Calculated properties

harmonic transition-state theory on rev-vdW-DF2 predicts that the reaction Ru(hfac)2(CO)2* → Ru(CF3C(O)CC(CF3)O)(hfac)(CO)2* + H* on Ru(0001) precovered with 3.8 NH per nm² (1.59 nm² cell, hfac: hexafluoroacetylacetonate) (remark: this method missed its lab check on clean surfaces' barriers; may be too fast, as any rise to the separated fragments isn't counted) has a log10(k_f/s⁻¹) at 200 °C of 4.0, a log10(k_f/s⁻¹) at 300 °C of 5.5 and a log10(k_f/s⁻¹) at 400 °C of 6.6. BEEF-vdW on rev-vdW-DF2 geometries gives an ordered monolayer of the phosphonic acid C8H19O3P (R-PO(OH)2 → RPO3* + H2, R = octyl) on pristine Ir(111) (4.49 molecules/nm², 2 per cell) (remark: not checked against measurements; a thicker slab probably binds a little more strongly) an energy of reaction per attached molecule starting from the unfunctionalised substrate and the gas (negative if downhill) of -0.82 eV. PBE0-D3(BJ)//ωB97X-D3(BJ) predicts that the gas-phase reaction between WF6 and SiHCl yielding the insertion product W(SiHClF)F5 (remark: the same calculation in ωB97M-V missed its lab check on activation energies) has an enthalpy barrier at 298 K with respect to the free reactants on the singlet potential energy surface of 18.0 kJ/mol. HSE06-D3(BJ)//r2SCAN+rVV10 with a CCSD(T) cluster correction gives the reaction Si-H* + Ge2H6 → Si-GeH3* + GeH4 (ligand exchange on a hydrogen-ended surface; GeH3 = germyl) on dimerized silicon (100)-(2×1) with one Si–H bond per dimer atom (1.18 nm² supercell) (remark: not checked against measurements) an adsorption energy E_ads of the reactant (negative = exothermic) of -0.49 eV, an E(separated products) − E(separated reactants) of 1.21 eV, a pre-desorption reaction energy E_rxn (vs. separated reactants) of 0.99 eV and a desorption energy E_des of the gaseous product of 0.22 eV. LAK on r2SCAN geometries predicts that an O atom (bonded to 1 Ga and 3 Zn; 2.83 Å from the defect) at an O vacancy holding one H (charge -1; as H on metal; the missing O was bonded to 2 Ga and 2 Zn; nearest metals Zn at 1.8 Å, Zn at 2.2 Å, Ga at 2.7 Å, Ga at 3.1 Å and Ga at 3.4 Å) in amorphous In-Ga-Zn oxide (In:Ga:Zn = 1:3:6) (remark: such values missed their lab check; a learned potential made the glass; it may ionize in a larger cell; metals trap two of the electrons, and in HSE06 such forms are almost never as stable as charge +1; the sign means little, as η is near 1) has a NQCC C_Q for ¹⁷O of -2.01 MHz. rev-vdW-DF2 predicts that the Mo(CO)6 + bare TiN(111) (Ti-terminated) system (adsorbed without dissociation, 1.08/nm²) (remark: the same calculation in r2SCAN+rVV10 missed its lab check) has an E_ad (negative values indicate attraction to the surface) of -9.69 eV. DD-PBE0 on HSE06 geometries gives a Co_Ti center in anatase (titania) (charge +1, spin 1, about Cs symmetry, nucleus: Co with 6 O at 1.77 to 1.94 Å, part of the defect and with the most spin) (remark: not checked against measurements; a lower, rearranged state exists) a C_Q(⁵⁹Co) of -112 MHz. DD-PBE0 on HSE06 geometries predicts that Sc on Zr's site next to Ta on Zr's site in monoclinic ZrO2 (P21/c) (charge -1, spin 1/2, about C1 symmetry, nucleus: Zr with 7 O at 2.05 to 2.28 Å, 3.45 Å from the atom with the most spin) (remark: hardly checked against measurements for such a metal; the isotropic part lacks core polarization) has an axial hyperfine parameter b of ⁹¹Zr (defined by A∥ = a + 2b) of 0.60 MHz. HSE06 on r2SCAN geometries gives an In atom (bonded to 6 O; to 5 O without the defect; 3.79 Å from the defect) at interstitial H (charge -1; as a hydroxyl; nearest metals Zn at 2.4 Å, Ga at 2.5 Å, Ga at 2.5 Å, Ga at 2.6 Å and Zn at 3.3 Å) in non-crystalline In–Ga–Zn oxide with [In]:[Ga]:[Zn] = 2:1:3 (remark: such values missed their lab check, which had only other elements; a learned potential made the glass; metals trap two of the electrons, and in HSE06 such forms are almost never as stable as charge +1; includes a lasting rearrangement of the glass) a ¹¹⁵In C_Q of 216 MHz. PBE0-D3(BJ)//ωB97X-D3(BJ) predicts that Hf(N(CH3)2)4 + OH → Hf(CH3NCH2)(N(CH3)2)3 + H2O in the gas phase (remark: the same calculation in ωB97M-V missed its lab check on transition metals' reaction enthalpies) has a ΔH_rxn at 298 K of -118.8 kJ/mol. r2SCAN+rVV10//rev-vdW-DF2 predicts that Al/Ru-terminated RuAl(110) with adsorbed AlClF (remark: the same calculation in rev-vdW-DF2 missed its lab check; the slab's lower magnetic state isn't used) has a formation energy (reference phases: Al(s), HCl(g), HF(g), H2(g)) of -4.30 eV. a mean-field microkinetic model on r2SCAN+rVV10//rev-vdW-DF2 (worse than guessing on published processes) predicts that thermal ALD of Ti5Si3 on Si/Ti-terminated Ti5Si3(0001) using TiI4, SiH4 and H2 in sequence (doses: 10 Pa for 2 s then 100 Pa for 10 s then 100 Pa for 10 s, with 5 s purges) (remark: this model missed its lab check; self-limited growth, off the film's composition) has a net Si growth per cycle at 300 °C of 3.5 atoms/nm², a net Ti growth per cycle at 300 °C of 2.5 atoms/nm², a net Si growth per cycle at 400 °C of 3.5 atoms/nm² and a net Ti growth per cycle at 400 °C of 1.8 atoms/nm².